{"formula": "diffusion of the Mo self-interstitial along the (103)[010] symmetric tilt grain boundary in C11b MoSi2", "xc": "RPBE", "remark": "not checked against measurements", "segregation energy relative to the same defect in bulk MoSi₂ (negative = favourable) [eV]": -2.12}
{"formula": "diffusion of the pair of substitutional Mg and a vacancy on Si sites along the coincidence interface of tetragonal MoSi2(110) with Ti-terminated TiN(111)", "case": "matched at 4:9 surface cells, rotated by 0.1°, TiN strained by 0.9% and 0.6%", "xc": "PBEsol", "remark": "the same calculation in r2SCAN missed its lab check; an idealized interface; may be too low, as the bulk's cell is small", "segregation energy relative to the same defect in bulk MoSi₂ (negative = favourable) [eV]": -1.37}